SSeSn, 2D sheet by optB88-vdW → hole effective mass mh* harmonically averaged over directions 0.386 m_e
trigonal Cl6PbSi (P312, No. 149) by DFT (r2SCAN) (remark: doubtful) → hole effective mass mh* harmonically averaged over directions 2.857 m_e
rhombohedral ordered Mg0.5Cd0.5SnO3 (R3, No. 146) by DFT (r2SCAN) → hole effective mass mh* harmonically averaged over directions 2.288 m_e
rhombohedral ordered Na0.5Li0.5NbO3 (R3, No. 146), +3% uniaxial deformation along [0001] by WC → hole effective mass mh* harmonically averaged over directions 2.846 m_e
ottemannite ditin trisulfide, biaxially strained by +1% in the (010) plane by DFT (LDA) → hole effective mass mh* harmonically averaged over directions 0.697 m_e, strain-induced change in total energy 0.787 meV per atom, mean in-plane stress σ∥ (positive = tensile) 0.547 GPa
monoclinic Cu2InO4Sc (C2/m, No. 12) by PBE+D2 (remark: doubtful) → hole effective mass mh* harmonically averaged over directions 3.564 m_e
cubic GeHfO4 (F-43m, No. 216) by DFT-PBE (remark: doubtful) → hole effective mass mh* harmonically averaged over directions 2.696 m_e
tetragonal ordered CaHf0.5Zr0.5O3 (P4/mmm, No. 123) by DFT (r2SCAN) (remark: doubtful) → hole effective mass mh* harmonically averaged over directions 1.316 m_e